Calculated properties

Compound; Space group; Case; Method; Remark; Result; observed
trigonal In3AlN4 (indium aluminum nitride); P3m1, no. 156; (11-20) facet, t_film = 5.1 Å; HSE06@PBE; -; calculated smallest direct gap 1.411 eV; -
hexagonal LiMnF3 (lithium manganese fluoride); P6322, no. 182; F_i (q = 0) defect, calculated in a cell of 30 atoms; PBE+U; not the ground state; "net spin moment of the cell 29 μB; largest spin moment on one atom 4.733 μB"; -
hexagonal Ti-Co-Ga compound Ti2Co3Ga; P63/mmc, no. 194; -; SevenNet-0 (machine-learned potential); -; "elastic constant C44 22.27 GPa; highest zone-centre vibration of the computed cell 340.9 cm⁻¹; Poisson's ratio (Hill average) 0.396; longitudinal speed of sound in a polycrystal 5.759 km/s; transverse speed of sound in a polycrystal 2.386 km/s; elastic Debye temperature 342.3 K"; -
As2Sb2Se3Te3; -; neutral Sb vacancy (next to 3 Se and 2 Te) in a sheet, 30-atom cell; PBE; doubtful; work function 5.0 eV; -
monoclinic SnGeSe4; C2/m, no. 12; isolated sheet, 1L; PBE+D3(BJ); -; "mean distance to the nearest neighbour 2.610 Å; height between the outermost atoms 3.150 Å; lattice constant a 3.714 Å; lattice constant b 6.435 Å"; -
rhombohedral SnHfGe2 (tin hafnium germanide); R3m, no. 160; As_Ge defect (next to 3 Hf and 1 Sn), doped with 7.14% arsenic; PBE; doubtful: the average over energy may be far from the value at the Fermi level itself, and can even change the other way; density of states within about 0.4 eV of the Fermi level 0.274 states/eV per atom; -
ZnSnO3; R32; neutral Zn-on-Sn antisite, 40-atom cell; PBE+U; -; "net spin moment of the cell 2 μB; largest spin moment on one atom 0.229 μB"; -
wurtzite ZnSe(10-10) slab; -; t_film = 10.3 Å; HSE06@PBE; -; calculated smallest direct gap 2.725 eV; bulk ZnSe (wurtzite, P63mc): band gap = 2.8 eV (300 K, direct)
rhombohedral ScZnAlO4 (scandium zinc aluminum oxide); R3m, no. 160; V_O (q = 0) defect (next to 3 Sc and 1 Zn), -3% biaxial strain in the (0001) plane of the ordered structure, 28-atom supercell; WC; -; "calculated widest gap near the Fermi level 2.063 eV; calculated gap between filled and empty levels 2.063 eV"; -
hexagonal MoC (molybdenum carbide); P63/mmc, no. 194; (10-10) facet, t_film = 12.6 Å; rVV10; -; density of states within about 0.2 eV of the Fermi level 0.391 states/eV per atom; -
t-ZrO2(101) slab; -; t_film = 11.8 Å; HSE06@PBE; -; calculated band gap 5.7 eV; bulk ZrO2 (tetragonal, P42/nmc): band gap = 5.8 eV
rhombohedral BiSbSTe2; R3m, no. 160; -; PBE+D3(BJ); -; "elastic constant C13 27.35 GPa; elastic constant C33 48.44 GPa; elastic constant C44 33.67 GPa"; -